DFT results

formula, space group, case, method, electronic DOS in a window of about ±0.4 eV centered on the Fermi energy [states/eV per atom]
PdAu₄Cu₃Sn₄, #12, "neutral Sn-on-Cu antisite defect (site 1 of 3), supercell of 36 atoms", DFT (LDA), 0.316
Ta₂NbVN₄, #8, "neutral vanadium-on-Ta antisite defect (site 1 of 2), supercell of 24 atoms", DFT-PBE, 0.137